With DFT-PBEsol, we obtain for the (100) surface of Ga2AlAs3 [C2] (12.0 Å film) a surface formation energy of 0.8 J m⁻².
Calculations on a neutral vacant Ir site (VIr) (site 3 of 3) in MoIr₅Al₄ [P4/mmm, No. 123] (40-atom cell) with HSE03 yield an electronic density of states near the Fermi level (within about 0.4 eV) of 0.189 states/eV per atom.
With DFT-r2SCAN, we obtain for an I atom occupying a Br lattice site (IBr) (site 2 of 3) in a sheet of AuAlClBr₃ (1 in 18) a lattice constant a of 6.405 angstrom, a unit-cell parameter b of 6.993 angstrom, a thickness between the outermost atoms of 3.801 angstrom, a ⟨d⟩ from the doped site to its 2 NNs of 2.598 angstrom and a relative change in area per atom of 0.444 %.
Calculations on TaVMo₂S₆Se₂ [Pm, No. 6] with DFT-PBEsol yield a magnetic moment of 0.1 μ_B/atom.
Calculations on Fe5Pt4Pd [P4/mmm] with DFT-PBEsol yield a magnetic moment of 1.6 μ_B/atom.
With DFT-HSE06, we obtain for a neutral vacant F site (VF) in SrY₂F₈ [P4/mmm, No. 123] (33-atom cell, from the pure elements) (remark: doubtful: it includes the strain energy of another functional's geometry) a defect formation enthalpy ΔH_f of 6.7 eV.
With HISS, we obtain for the (101) surface of MgV2Ir3 [P4/mmm] (8.2 Å film) a computed bandgap of 0.0 eV.
With DFT-PBEsol, we obtain for Cr substituting for V (site 1 of 3) in TiV3O8 [Pm] (1 in 6) a substitution energy E_sub of 1.5 eV.